Simulation summary

PBEsol+D3(BJ) gives a 2D sheet of HgNO₃I (Pnma) (layer number N = 1) an ionization potential of 6.46 eV.
rev-vdW-DF2 gives the (010) surface of SrCa₅S₆ (C2/m) (slab thickness = 18.1 Å) an ionization potential of 4.70 eV.
WC gives the (100) surface of BeCd3S4 (I-42m) (14.0 Å film) an ionization potential of 6.12 eV.
HSE06 gives the (010) surface of Ga₂SSeTe (Cc) (slab thickness = 10.3 Å) an ionization potential of 5.82 eV.
rVV10 predicts that a 2D sheet of NbOBr₂ (C2) (2-layer-thick film) has an ionization potential of 5.83 eV.
PBEsol predicts that the (010) surface of PbBrI (Pnma) (slab thickness = 11.2 Å) has an ionization potential of 6.56 eV.
HSE12s predicts that a 2D sheet of As₂O₃ (C2) (2-layer-thick film) has an ionization potential of 6.78 eV.
HSE06 predicts that the (010) surface of CsOsNO₃ (Pnma) (slab thickness = 7.3 Å) has an ionization potential of 7.95 eV.
HSE06+D3 gives a 2D sheet of MgGa₂Te₄ (R3̄m) (2-layer-thick film) an ionization potential of 4.91 eV.
HSE06 gives the (11-20) surface of MgCd3S3Se (P3m1) (4.1 Å film) an ionization potential of 6.80 eV.
HSE06+D3 predicts that a 2D sheet of ZnAs₂F₁₂ (P1̄) (2-layer-thick film) has an ionization potential of 12.52 eV.
vdW-DF3-opt1 gives the (110) surface of Cd₂SeTe (Pmc2₁) (slab thickness = 11.5 Å) an ionization potential of 5.65 eV.
PBEsol gives the (001) surface of ZrP2O7 (Pnnm) (5.4 Å film) an ionization potential of 8.59 eV.
HSE06 predicts that the (112̄0) surface of MgPb₂SSe₂ (P3m1) (slab thickness = 6.1 Å) has an ionization potential of 5.04 eV.
LDA gives the (100) surface of ScAsS (P4/nmm) (slab thickness = 7.3 Å) an ionization potential of 5.18 eV.
PBEsol gives the (010) surface of MgTe₂ (Pnnm) (slab thickness = 10.6 Å) an ionization potential of 4.72 eV.
r2SCAN gives the (101̄0) surface of K₅LiSb₂ (R3̄m) (slab thickness = 5.1 Å) an ionization potential of 1.85 eV.
HSE06+D3 gives a 2D sheet of HfZr₂S₆ (P3̄1m) (3-layer-thick film) an ionization potential of 7.04 eV.
SCAN predicts that the (010) surface of Ge₅Si (P2₁/m) (H-terminated 6.0 Å slab) has an ionization potential of 4.78 eV.
sX-LDA predicts that a 2D sheet of InSbO₃ has an ionization potential of 6.40 eV.
HISS gives the (001) surface of WVO4 (P-421m) (11.1 Å film) an ionization potential of 6.44 eV.
WC gives the (101̄1) surface of 4H-Ge (P6₃/mmc) (H-terminated 4.2 Å slab) an ionization potential of 4.86 eV.
HSE06 gives the (101̄1) surface of Li₂ZrF₆ (P3̄1m) (slab thickness = 12.6 Å) an ionization potential of 11.40 eV.
HSE06 gives the (010) surface of BaCu₂HfSe₄ (I222) (slab thickness = 11.5 Å) an ionization potential of 6.22 eV.